Crystal; Symmetry; Method; Result
InZnPd; I4/mmm, No. 139; r2SCAN; "Pd 4d partial density of states at the Fermi level per eV per Pd atom 0.21; Zn 3d partial density of states at the Fermi level per eV per Zn atom 0.008; In 5s partial density of states at the Fermi level per eV per In atom 0.070; In 5p partial density of states at the Fermi level per eV per In atom 0.40"
Pd₃NiTiZrHfAs₄; Pm, No. 6; r2SCAN; "Hf 5d partial density of states at the Fermi level per eV per Hf atom 0.12; Zr 4d partial density of states at the Fermi level per eV per Zr atom 0.14; Ti 3d partial density of states at the Fermi level per eV per Ti atom 0.24; Ni 3d partial density of states at the Fermi level per eV per Ni atom 0.10; Pd 4d partial density of states at the Fermi level per eV per Pd atom 0.058; As 4s partial density of states at the Fermi level per eV per As atom 0.003"
Al₃AgPt₄La₂; P4̄m2, No. 115; r2SCAN; "La 5d partial density of states at the Fermi level per eV per La atom 0.64; La 4f partial density of states at the Fermi level per eV per La atom 0.088; Pt 5d partial density of states at the Fermi level per eV per Pt atom 0.38; Ag 4d partial density of states at the Fermi level per eV per Ag atom 0.052; Al 3p partial density of states at the Fermi level per eV per Al atom 0.48"
In₄Ir₂Sc₅; Pbam, No. 55; r2SCAN; "Sc 3d partial density of states at the Fermi level per eV per Sc atom 0.55; Ir 5d partial density of states at the Fermi level per eV per Ir atom 0.18; In 5s partial density of states at the Fermi level per eV per In atom 0.024; In 5p partial density of states at the Fermi level per eV per In atom 0.31"
Zr4GaAsN2; P-6m2; r2SCAN; "Zr 4d partial density of states at the Fermi level per eV per Zr atom 0.53; Ga 4s partial density of states at the Fermi level per eV per Ga atom 0.031; Ga 4p partial density of states at the Fermi level per eV per Ga atom 0.34; As 4s partial density of states at the Fermi level per eV per As atom 0.013; As 4p partial density of states at the Fermi level per eV per As atom 0.080; N 2p partial density of states at the Fermi level per eV per N atom 0.061"
Ca2Pt4P3; I-4m2; r2SCAN; "Ca 3d partial density of states at the Fermi level per eV per Ca atom 0.21; Pt 5d partial density of states at the Fermi level per eV per Pt atom 0.72; P 3p partial density of states at the Fermi level per eV per P atom 0.46"
Zn₃Fe₅; Cmmm, No. 65; r2SCAN; "Fe 3d partial density of states at the Fermi level per eV per Fe atom 0.57; Zn 3d partial density of states at the Fermi level per eV per Zn atom 0.011"
Ru₃Fe₃MgP₄; P6̄m2, No. 187; r2SCAN; "Fe 3d partial density of states at the Fermi level per eV per Fe atom 0.71; Ru 4d partial density of states at the Fermi level per eV per Ru atom 0.47; P 3p partial density of states at the Fermi level per eV per P atom 0.12"
Ga₃PtRh₂Sc₃; P6̄2m, No. 189; r2SCAN; "Sc 3d partial density of states at the Fermi level per eV per Sc atom 0.73; Rh 4d partial density of states at the Fermi level per eV per Rh atom 0.42; Pt 5d partial density of states at the Fermi level per eV per Pt atom 0.22; Ga 4s partial density of states at the Fermi level per eV per Ga atom 0.039; Ga 4p partial density of states at the Fermi level per eV per Ga atom 0.64"
ordered LaZn₂In₁.₅Ga₀.₅; P4̄m2, No. 115; r2SCAN; Ga 4p partial density of states at the Fermi level per eV per Ga atom 0.26
Hf3ZrZn2; P4/mmm; r2SCAN; "Hf 5d partial density of states at the Fermi level per eV per Hf atom 0.81; Zr 4d partial density of states at the Fermi level per eV per Zr atom 0.65; Zn 3d partial density of states at the Fermi level per eV per Zn atom 0.011"
AuCuGe; P4/nmm, No. 129; r2SCAN; "Cu 3d partial density of states at the Fermi level per eV per Cu atom 0.11; Au 5d partial density of states at the Fermi level per eV per Au atom 0.12; Ge 4s partial density of states at the Fermi level per eV per Ge atom 0.075; Ge 4p partial density of states at the Fermi level per eV per Ge atom 0.52"
WMn2B; Cmcm; r2SCAN; "W 5d partial density of states at the Fermi level per eV per W atom 0.43; Mn 3d partial density of states at the Fermi level per eV per Mn atom 0.62; B 2p partial density of states at the Fermi level per eV per B atom 0.070"
Pt₃NiHf₄; Pm, No. 6; r2SCAN; "Hf 5d partial density of states at the Fermi level per eV per Hf atom 0.79; Ni 3d partial density of states at the Fermi level per eV per Ni atom 0.30; Pt 5d partial density of states at the Fermi level per eV per Pt atom 0.11"
rutile niobium dioxide; -; r2SCAN; "Nb 4d partial density of states at the Fermi level per eV per Nb atom 1.24; O 2p partial density of states at the Fermi level per eV per O atom 0.087"
RuFeSrGe₂; I4̄m2, No. 119; r2SCAN; "Sr 4d partial density of states at the Fermi level per eV per Sr atom 0.18; Fe 3d partial density of states at the Fermi level per eV per Fe atom 0.67; Ru 4d partial density of states at the Fermi level per eV per Ru atom 0.58; Ge 4s partial density of states at the Fermi level per eV per Ge atom 0.022; Ge 4p partial density of states at the Fermi level per eV per Ge atom 0.16"
Sn₂MnY; Pbam, No. 55; r2SCAN; "Y 4d partial density of states at the Fermi level per eV per Y atom 0.62; Mn 3d partial density of states at the Fermi level per eV per Mn atom 0.51; Sn 5s partial density of states at the Fermi level per eV per Sn atom 0.029; Sn 5p partial density of states at the Fermi level per eV per Sn atom 0.29"
Ag14AuTe; Amm2; r2SCAN; "Ag 4d partial density of states at the Fermi level per eV per Ag atom 0.038; Au 5d partial density of states at the Fermi level per eV per Au atom 0.073; Te 5s partial density of states at the Fermi level per eV per Te atom 0.031; Te 5p partial density of states at the Fermi level per eV per Te atom 0.44"
La₆TeSe₂S₃; C2/m, No. 12; r2SCAN+rVV10; "La 5d partial density of states at the Fermi level per eV per La atom 0.63; La 4f partial density of states at the Fermi level per eV per La atom 0.15; Te 5s partial density of states at the Fermi level per eV per Te atom 0.002; Te 5p partial density of states at the Fermi level per eV per Te atom 0.064; Se 4p partial density of states at the Fermi level per eV per Se atom 0.053; S 3p partial density of states at the Fermi level per eV per S atom 0.040"
Y₄AsP₂S; P2/m, No. 10; r2SCAN; "Y 4d partial density of states at the Fermi level per eV per Y atom 0.32; As 4s partial density of states at the Fermi level per eV per As atom 0.001; As 4p partial density of states at the Fermi level per eV per As atom 0.072; P 3p partial density of states at the Fermi level per eV per P atom 0.059; S 3p partial density of states at the Fermi level per eV per S atom 0.046"
Mo₂Nb₃Ti₂; C2/m, No. 12; r2SCAN; "Ti 3d partial density of states at the Fermi level per eV per Ti atom 1.26; Nb 4d partial density of states at the Fermi level per eV per Nb atom 1.01; Mo 4d partial density of states at the Fermi level per eV per Mo atom 0.61"
CoPd2Sn6; P21/c; r2SCAN; "Co 3d partial density of states at the Fermi level per eV per Co atom 0.93; Pd 4d partial density of states at the Fermi level per eV per Pd atom 0.20; Sn 5s partial density of states at the Fermi level per eV per Sn atom 0.089; Sn 5p partial density of states at the Fermi level per eV per Sn atom 0.31"
In₃Au₂PdSc₃; P6̄2m, No. 189; r2SCAN; "Sc 3d partial density of states at the Fermi level per eV per Sc atom 0.64; Pd 4d partial density of states at the Fermi level per eV per Pd atom 0.10; Au 5d partial density of states at the Fermi level per eV per Au atom 0.054; In 5s partial density of states at the Fermi level per eV per In atom 0.023; In 5p partial density of states at the Fermi level per eV per In atom 0.23"
NiCoSe2; P-4m2; r2SCAN+rVV10; "Ni 3d partial density of states at the Fermi level per eV per Ni atom 0.56; Co 3d partial density of states at the Fermi level per eV per Co atom 1.02; Se 4p partial density of states at the Fermi level per eV per Se atom 0.31"
Rh4Cu15Au; P4/mmm; r2SCAN; "Rh 4d partial density of states at the Fermi level per eV per Rh atom 1.31; Cu 3d partial density of states at the Fermi level per eV per Cu atom 0.28; Au 5d partial density of states at the Fermi level per eV per Au atom 0.066"
Mg3ZnIn; C2/m; r2SCAN; "Zn 3d partial density of states at the Fermi level per eV per Zn atom 0.005; In 5s partial density of states at the Fermi level per eV per In atom 0.093; In 5p partial density of states at the Fermi level per eV per In atom 0.43"
Y₄La₅Ca; P4/mmm, No. 123; r2SCAN; "Ca 3d partial density of states at the Fermi level per eV per Ca atom 0.50; La 5d partial density of states at the Fermi level per eV per La atom 0.91; La 4f partial density of states at the Fermi level per eV per La atom 0.090; Y 4d partial density of states at the Fermi level per eV per Y atom 0.73"
Ba2Rh3PdBi4; P-4m2; r2SCAN+rVV10; "Ba 5d partial density of states at the Fermi level per eV per Ba atom 0.49; Rh 4d partial density of states at the Fermi level per eV per Rh atom 0.78; Pd 4d partial density of states at the Fermi level per eV per Pd atom 0.34; Bi 6s partial density of states at the Fermi level per eV per Bi atom 0.048; Bi 6p partial density of states at the Fermi level per eV per Bi atom 0.52"
GaPd₆Mo; P4/mmm, No. 123; r2SCAN; "Mo 4d partial density of states at the Fermi level per eV per Mo atom 1.46; Pd 4d partial density of states at the Fermi level per eV per Pd atom 0.22; Ga 4s partial density of states at the Fermi level per eV per Ga atom 0.031; Ga 4p partial density of states at the Fermi level per eV per Ga atom 0.31"
Co₂MoTa₃; Fmm2, No. 42; r2SCAN; "Ta 5d partial density of states at the Fermi level per eV per Ta atom 0.71; Mo 4d partial density of states at the Fermi level per eV per Mo atom 0.82; Co 3d partial density of states at the Fermi level per eV per Co atom 0.51"
PtCa₂Si₂; C2/m, No. 12; r2SCAN; "Ca 3d partial density of states at the Fermi level per eV per Ca atom 0.25; Pt 5d partial density of states at the Fermi level per eV per Pt atom 0.24; Si 3p partial density of states at the Fermi level per eV per Si atom 0.37"
In₉Rh₂Ba; P6/mmm, No. 191; r2SCAN; "Ba 5d partial density of states at the Fermi level per eV per Ba atom 0.26; Rh 4d partial density of states at the Fermi level per eV per Rh atom 0.16; In 5s partial density of states at the Fermi level per eV per In atom 0.028; In 5p partial density of states at the Fermi level per eV per In atom 0.13"